Simulation summary

Within DFT-PBE, the corundum-type dirhodium trioxide(0001) surface (film 9.3 angstroms in thickness) is found to have a mean nearest-neighbour (NN) spacing of 1.987 Å, a geometric slab thickness excluding atomic radii of 8.041 Å and a minimum distance between any two atoms of 1.923 Å.
the cubic palladium diselenide(001) surface (film 6.2 angstroms in thickness) was studied in DFT-PBE, where its mean nearest-neighbour (NN) spacing equals 2.489 Å, its geometric slab thickness excluding atomic radii equals 4.830 Å and its minimum distance between any two atoms equals 2.457 Å.
Within DFT-r2SCAN, a 2D form of NbS$_2$Te$_6$W$_3$ is found to have a mean nearest-neighbour (NN) spacing of 2.574 Å, an out-of-plane distance between the outermost atoms of 3.910 Å, an a of 6.962 Å, a b of 12.08 Å, an average W nearest-neighbor distance of 2.407 Å and an average Nb nearest-neighbor distance of 2.429 Å.
Within r²SCAN+D3(BJ), a 2D form of rhombohedral diantimony tritelluride (3 ML) is found to have a mean nearest-neighbour (NN) spacing of 3.029 Å, an out-of-plane distance between the outermost atoms of 28.06 Å and an average interlayer distance d of 10.35 Å.
Within DFT-PBEsol, the Pt$_3$Sc$_2$Si$_2$(010) surface in Pbam, no. 55 (film 4.3 angstroms in thickness) is found to have a mean nearest-neighbour (NN) spacing of 2.519 Å, a geometric slab thickness excluding atomic radii of 2.894 Å and a minimum distance between any two atoms of 2.407 Å.
the epsilon-Cu$_3$Sn(100) surface in Pmmn, no. 59 (film 4.3 angstroms in thickness) was studied in DFT-PBEsol, where its mean nearest-neighbour (NN) spacing equals 2.593 Å, its geometric slab thickness excluding atomic radii equals 2.625 Å and its minimum distance between any two atoms equals 2.533 Å.
the N$_2$TaW(11$\bar{2}$0) surface in P$\bar{6}$m2, no. 187 (film 8.7 angstroms in thickness) was studied in DFT-PBE, where its mean nearest-neighbour (NN) spacing equals 2.130 Å, its geometric slab thickness excluding atomic radii equals 7.189 Å and its minimum distance between any two atoms equals 2.042 Å.
A thin (10$\bar{1}$0)-oriented layer of Ag$_3$In (t ≈ 8 Å, outermost In atoms replaced with Sn) was studied in DFT-PBEsol, where its mean nearest-neighbour (NN) spacing equals 2.827 Å, its out-of-plane distance between the outermost atoms equals 6.010 Å and its shortest interatomic distance between a substituted site and the remainder of the film equals 2.883 Å.
the AgCl$_2$Li(10$\bar{1}$0) surface in R$\bar{3}$m, no. 166 (film 5.4 angstroms in thickness) was studied in DFT-PBEsol, where its mean nearest-neighbour (NN) spacing equals 2.409 Å, its geometric slab thickness excluding atomic radii equals 4.584 Å and its minimum distance between any two atoms equals 2.274 Å.
The (001) surface of Mg2ZnO3 in I4/mmm (6.3 Å film) was studied in DFT-PBEsol, where its mean nearest-neighbour (NN) spacing equals 2.094 Å, its geometric slab thickness excluding atomic radii equals 4.301 Å and its minimum distance between any two atoms equals 2.068 Å.
Within DFT-PBE, the zinc silicon nitride(11$\bar{2}$0) surface in R3m, no. 160 (film 4.6 angstroms in thickness) is found to have a mean nearest-neighbour (NN) spacing of 1.753 Å, a geometric slab thickness excluding atomic radii of 3.657 Å and a minimum distance between any two atoms of 1.644 Å.
Within DFT-PBE, the magnesium monoxide(110) surface (film 18.0 angstroms in thickness) is found to have a mean nearest-neighbour (NN) spacing of 2.088 Å, a geometric slab thickness excluding atomic radii of 16.45 Å and a minimum distance between any two atoms of 2.019 Å.
A 2D form of tin(II) oxide in Pmn2$_1$, no. 31 (number of layers: 1) was studied in PBE+D3(BJ), where its mean nearest-neighbour (NN) spacing equals 2.149 Å, its out-of-plane distance between the outermost atoms equals 2.682 Å, its a equals 3.381 Å and its b equals 3.881 Å.
Within DFT-r2SCAN, the GeIr(001) surface in Pnma, no. 62 (film 9.4 angstroms in thickness) is found to have a mean nearest-neighbour (NN) spacing of 2.458 Å, a geometric slab thickness excluding atomic radii of 8.021 Å and a minimum distance between any two atoms of 2.430 Å.
A thin (001)-oriented layer of strontium monotelluride (t ≈ 13 Å, outermost Sr atoms replaced with Sn) was studied in DFT-r2SCAN, where its mean nearest-neighbour (NN) spacing equals 3.113 Å, its out-of-plane distance between the outermost atoms equals 9.886 Å and its shortest interatomic distance between a substituted site and the remainder of the film equals 3.033 Å.
A 2D form of Nb$_2$NiS$_5$ in Cmcm, no. 63 (2 ML) was studied in PBE+D3(BJ), where its mean nearest-neighbour (NN) spacing equals 2.336 Å, its out-of-plane distance between the outermost atoms equals 10.02 Å and its average interlayer distance d equals 5.981 Å.